PtSe2Br6 in P-1, triclinic / r²SCANh / computed direct band gap: 1.978 eV
Ta4WMoRu2 in Amm2 / LAK (remark: doubtful: it includes the strain energy of another functional's geometry) / ΔEf: -0.4 eV atom⁻¹
GaZnRhIr in F-43m, cubic, ε_biax = +1.5% in the (110) plane / HSE06 / computed energy band gap: 0.0 eV
MgS in P42/mnm / r²SCAN / εs: 6 [observed: MgS (rock salt, Fm-3m): static permittivity 11]
NbHfCo4Si4 in Cmmm, orthorhombic, uniaxial strain ε = +0.8% along [100] / PBEsol / lowest zone-centre optic mode frequency (negative when imaginary): 115.1 cm^-1
SnZr2S2Se4 in P3m1, trigonal / rVV10 / volume: 25 A^3/atom
Zr4PdAg in Cmmm / EAM (force field) (remark: doubtful: it relaxed to a cell whose proportions differ from the given one's by over 8%) / K0: 121 GPa
NbAuAl in I4mm / LDA / ΔEf: -0.3 eV atom⁻¹
Mg3Ba3AsN2H3 in R3, rhombohedral / HISS (remark: without LO-TO splitting) / highest-frequency Γ mode without LO–TO splitting: 1214 cm^-1
Mo2VHf2 in R-3m, rhombohedral / SCAN+rVV10 / volume: 17 A^3/atom
W2NbS4Te2 in Cm, monoclinic / r²SCAN+D3(BJ) / density of states within about 0.2 eV of the Fermi energy: 0.353 states/eV per atom
ZnAg2GeSe4 in I-4, tetragonal / LDA / volume: 24 A^3/atom
magnesium telluride in Fm-3m, cubic, ε_biax = +4.5% in the (111) plane / r²SCAN / lowest zone-centre optic mode frequency (negative when imaginary): 102.3 cm^-1
tantalum nitride in P-62m, hexagonal / LDA / density of states within about 0.4 eV of the Fermi energy: 0.121 states/eV per atom
V3Ru in Immm / RPA@r²SCAN / ΔEf: -0.3 eV atom⁻¹
CaBa3Se4 in Cmmm, orthorhombic / PET-OMAD-S (machine-learned potential) / K0: 41 GPa
Ni4La2AsPN2 in Amm2, orthorhombic / SevenNet-l3i5 (machine-learned potential) / transverse wave speed cT in a polycrystalline solid: 2.651 km/s / Debye characteristic temperature from elastic data: 365.6 K
AlScPAs in R3m, rhombohedral / PBEsol / lowest zone-centre optic mode frequency (negative when imaginary): 19.14 cm^-1 / mean high-frequency relative permittivity: 9.378 / long-wavelength refractive index n∞ averaged over polarisation directions: 3.062
TaNbBi2O10 in Amm2 / LDA (remark: doubtful) / reciprocal of the direction-averaged inverse hole effective mass: 2.673 m₀
D019 Co3W, ε_biax = -1% in the (0001) plane / EAM (force field) (remark: without LO-TO splitting) / highest-frequency Γ mode without LO–TO splitting: 297 cm^-1
GaAg2ScS4 in I-4, tetragonal / HSE12s (remark: without LO-TO splitting) / highest-frequency Γ mode without LO–TO splitting: 366 cm^-1
Ge3C in P3m1, trigonal / optB88-vdW / density of states within about 0.2 eV of the Fermi energy: 0.189 states/eV per atom / average vF: 4.432 10⁵ m/s
Ca3AuN in Pm-3m, -2.4% uniaxial strain along [001] / optB88-vdW / computed energy band gap: 0.0 eV
Sr2ZnO2ClBr in I4mm / MS1 / reciprocal of the direction-averaged inverse hole effective mass: 0.718 m₀